According to PBE0-D3(BJ)//ωB97X-D3(BJ), the Ta(CH₃O)₄(HCHO)···OH product complex formed by gas-phase abstraction from Ta(CH₃O)₅ by atomic oxygen (total spin 1) (remark: not checked against measurements) has an enthalpy at 298 K relative to the separated reactants of -154.8 kJ/mol.
According to HSE06 on r2SCAN geometries, an O atom (bonded to 3 In; 3.52 Å from the defect) at an O vacancy holding one H (charge +1; as H on metal; the missing O was bonded to 3 In; nearest metals In at 2.0 Å, In at 2.0 Å, In at 2.2 Å, Zn at 3.3 Å and In at 3.6 Å) in amorphous In-Zn-O with In:Zn = 5:1 (remark: such values missed their lab check; a learned potential made the glass) has a quadrupole coupling C_Q of ¹⁷O of 3.68 MHz.
At the transition-state theory on rev-vdW-DF2 with r2SCAN+rVV10's prefactor level, a single Ga adatom on H-terminated Si(111) (one H per surface Si atom) (remark: the same calculation in r2SCAN+rVV10 missed its lab check on barriers) shows a rate per path of hopping in the easiest direction (25 °C) of 6.2e+10 s⁻¹.
According to rev-vdW-DF2, an ordered monolayer of the phosphonic acid C4H11O3P (R-PO(OH)2 → RPO3H* + ½ H2, R = butyl) on pristine Ru(101̄0) (surface density 3.49 molecules per nm², 2 in each cell) (remark: not checked against measurements) has a reaction energy per molecule (from the uncoated surface and the gas, negative if favourable) of -2.59 eV, a reaction energy per area (from the uncoated surface and the gas, negative if favourable) of -9.1 eV/nm² and a work function of the uncoated surface of 5.04 eV.
According to transition-state theory on rev-vdW-DF2//r2SCAN+rVV10, the reaction N-H* + HfCl4 → N-HfCl3* + HCl (first ligand exchange) on β-Si₃N₄(0001) surface with 6.0 NH₂/nm² and 6.0 NH/nm² (1.50 nm² surface cell) (remark: r2SCAN+rVV10 missed its lab check on barriers; a higher saddle may lie on the way; a lower path may exist; the products lie above the transition state) has a log10 of the rate constant of crossing the barrier in s⁻¹ (from the adsorbed state, 100 °C) of 1.9, a log10 of the rate constant of crossing the barrier in s⁻¹ (from the adsorbed state, 200 °C) of 4.2 and a log10 of the rate constant of crossing the barrier in s⁻¹ (from the adsorbed state, 300 °C) of 5.8.
According to HSE06, the oxygen vacancy near the interface between Al₂O₃ and In-terminated InP(001) (1.1 Å into the amorphous Al2O3 from interface 1, the upper cation-terminated (001) face of InP against Al2O3, at a site bonded to 2 Al + 1 In) (remark: one site in one model; this method missed its lab check) has a vertical level above valence band of InP (charge +1 to 0) of 1.66 eV, a relaxation energy after the vertical transition (charge +1 to 0) of 0.50 eV, a vertical level above valence band of InP (charge 0 to +1) of 0.53 eV, a relaxation energy after the vertical transition (charge 0 to +1) of 0.64 eV and a mass-weighted displacement ΔQ between the charge states (+1/0) of 6.4 amu^½ Å.
According to HSE06, a regular O atom (as a self-trapping site) near the interface of amorphous HfO2 on amorphous SiO2 (at a depth of 1.1 Å in amorphous HfO₂ from interface 1, 2-fold coordinated by Hf) (remark: one site in one model) has a net spin moment (charge state +1) of 1 μB and a largest Hirshfeld spin of one atom, on O (charge state +1) of 0.76 μB.
According to r2SCAN + T-matrix and Boltzmann transport, Coᵢ in AlN (orientation-averaged, defect charge +1, spin moment 2 μB, neglecting scattering by free electrons and holes) (remark: this method missed its lab check on dopants that give free carriers; the defect's scattering is probably a little low; leaves out scattering by the defect's spin or reorientation) has a threshold defect concentration (lowering the lattice thermal conductivity at 300 K by 10%) of 5.2e+18 cm⁻³ and a threshold defect concentration (lowering the lattice thermal conductivity at 300 K by 50%) of 7.6e+19 cm⁻³.
According to ωB97M-V/SMD//B3LYP-D4, the Cd(OH)(H₂O)₂-SH + H₂O₂ reaction in water (Cd–S bond oxidation, cluster model of CdS) (stepwise oxidation mechanism, 3 additional explicit waters, etchant concentration 1 mol/L) (remark: this method missed its lab check; includes the metal's uptake of water; the metal may hold too few waters) has a Gibbs energy of the reactant complex relative to the separated reactants (25 °C) of -2.6 kJ/mol, a Gibbs energy of the first transition state relative to the separated reactants (Cd-O forms and Cd-O breaks, 25 °C) of 17.4 kJ/mol, a Gibbs energy of the intermediate relative to the separated reactants (with the bond whole and a new group other than water on the metal, 25 °C) of -3.7 kJ/mol and a Gibbs energy of the product complex relative to the separated reactants (25 °C) of -149.1 kJ/mol.
At the HSE06 on r2SCAN geometries level, an O atom (bonded to 1 In and 2 Ga; 3.61 Å from the defect) at an O vacancy (charge +2; the missing O was bonded to 1 In and 2 Zn; nearest metals Zn at 2.0 Å, In at 2.2 Å, Zn at 2.4 Å, Ga at 2.7 Å and Ga at 2.7 Å) in amorphous InGaZnO₄ (remark: such values missed their lab check; a learned potential made the glass) shows a quadrupole coupling C_Q of ¹⁷O of 4.75 MHz.
At the r2SCAN level, Mn on In's site at the In core of the perfect 60° dislocation in InP in F-43m (Burgers vector 1/2⟨110⟩, line along ⟨110⟩, glide plane (111), core structure: glide set, with a 5/7 ring and a single period, one defect per 16.7 Å of line) (remark: this method missed its lab check in Si; includes the potential of a charged line, which depends on the cell) shows a binding energy to the dislocation (positive if they attract, charge -1) of 0.26 eV.
At the LAK on r2SCAN geometries level, a Zn atom (bonded to 4 O; 3.75 Å from the defect) at an O vacancy (charge 0; the missing O was bonded to 1 In, 1 Ga and 1 Zn; nearest metals Ga at 1.5 Å, In at 1.8 Å, Zn at 2.5 Å, Ga at 3.3 Å and Ga at 3.5 Å) in amorphous In-Ga-Zn oxide (In:Ga:Zn = 1:4:1) (remark: such values missed their lab check; a learned potential made the glass) shows a quadrupole coupling C_Q of ⁶⁷Zn of -17.7 MHz.
At the DD-r2SCAN level, the Zr_Y–Ca_Y complex in bixbyite Y₂O₃ (most stable configuration of each charge state) (remark: not checked against measurements) shows a relaxation volume (charge 0) of -5.3 Å³, a slope of the formation energy with tensile biaxial strain in the (001) plane (charge 0, minimum over orientations) of 46 meV/%, a slope of the formation energy with tensile biaxial strain in the (001) plane (charge 0, maximum over orientations) of 60 meV/%, a slope of the formation energy with tensile strain under uniaxial stress along [110] (charge 0, minimum over orientations) of 3 meV/% and a slope of the formation energy with tensile strain under uniaxial stress along [110] (charge 0, maximum over orientations) of 38 meV/%.
According to RPBE, a single Fe_ad on TiN(111) + 1 ML O (adlayer at the next N lattice positions) (remark: the same calculation in r2SCAN+rVV10 missed its lab check on metal adatoms; an idealized termination) has an adsorption energy from the free atom (negative if bound) of -2.305 eV.
At the HISS level, Ga on Zn's site next to a vacancy of Zn in wurtzite ZnO in P63mc (net spin 2 μB at charge +1 and 1 μB at charge 0) (remark: such values missed their lab check) shows a relaxation energy (charge +1, from the geometry of charge 0) of 0.92 eV, a Huang Rhys factor (charge +1, from the geometry of charge 0) of 29, an effective phonon energy (charge +1, along the +1/0 configuration coordinate) of 27 meV, a relaxation energy (charge 0, from the geometry of charge +1) of 1.08 eV, a Huang Rhys factor (charge 0, from the geometry of charge +1) of 29 and an effective phonon energy (charge 0, along the +1/0 configuration coordinate) of 33 meV.
At the r2SCAN+rVV10 level, an O atom (bonded to C and Si, and to Mo of the surface; one of 2 alike) of intact adsorbed Si(OEt)4 on p(2×1)-O/Mo(110) (0.5 ML, threefold hollow) (adsorbed at an areal density of 0.89/nm²) (remark: at best metastable, as a reacted form is lower) shows a bond length O-C of 1.47 Å, a bond length O-Si of 1.67 Å, a bond length O-Mo (to the surface) of 2.57 Å and a height above the adsorbate-free surface's top heavy atom of 1.3 Å.